Calculated properties

When the etch step (*Ge)(*Si)(*SiH)GeH + H2O(g) → (*Ge)(*SiH)GeH(OH) + *SiH (H2O breaking the Ge-Si back bond) on (2×1) Si0.5Ge0.5(100) with one hydrogen atom chemisorbed on each atom of the surface dimers (Ge with H at 1.54 Å, Si at 2.40 and 2.46 Å and Ge at 2.44 Å in the initial state, 2.40 Å bond ruptured, 1.22 nm² per cell) is calculated with HSE06-D3(BJ)//r2SCAN+rVV10 (remark: its k-points omit Γ, so the gap may be too wide; one random arrangement of the alloy), the calculated gap of the thin slab with its surface states (before the step) is 2.07 eV, the highest occupied level of the slab (before the step, relative to vacuum) is -5.26 eV, the lowest unoccupied level of the slab (before the step, relative to vacuum) is -3.19 eV, the calculated gap of the thin slab with its surface states (at the transition state) is 1.78 eV and the calculated gap of the thin slab with its surface states (with the products adsorbed) is 2.16 eV.
We ran HSE06-D3(BJ)//r2SCAN+rVV10 on the etch step (*Ge)SiH2F → *GeF + SiH2(g) (SiH2 leaving) on hydrogen-terminated germanium (111) with one Ge-H bond per top-layer atom (1.25 nm² supercell) (remark: its k-points omit Γ, so the gap may be too wide; other bonds change too; the saddle covers only part of the step) and found that its calculated gap of the thin slab with its surface states (at the transition state) is 1.64 eV.
When the etch step (*Si)3Si(OH) + HF(g) + HF(g) → (*Si)3SiF + HF(g) + H2O(g) (HF replacing OH, with a second HF as the proton's relay) on Si(111), with one OH on each top Si atom (1.15 nm² cell) is calculated with HSE06-D3(BJ)//r2SCAN+rVV10 (remark: its k-points omit Γ, so the gap may be too wide), the calculated gap of the thin slab with its surface states (before the step) is 1.74 eV, the highest occupied level of the slab (before the step, relative to vacuum) is -4.91 eV, the lowest unoccupied level of the slab (before the step, relative to vacuum) is -3.17 eV, the calculated gap of the thin slab with its surface states (at the transition state) is 1.75 eV, the calculated gap of the thin slab with its surface states (after the step, with any gaseous product gone) is 1.74 eV and the highest occupied level of the slab (after the step, with any gaseous product gone, relative to vacuum) is -5.12 eV.